Computed values

At the DFT-r2SCAN level, AuPd6Ge (No. 123) shows an interband ε2 at 3 eV of 12 and an interband ε2 at 5 eV of 6.2.
At the DFT-r2SCAN level, Pd4MgSc2La (No. 166) shows an interband ε2 at 0.5 eV of 92, an interband ε2 at 0.75 eV of 64, an interband ε2 at 1 eV of 59, an interband ε2 at 1.25 eV of 37, an interband ε2 at 1.5 eV of 17 and an interband ε2 at 2 eV of 7.3.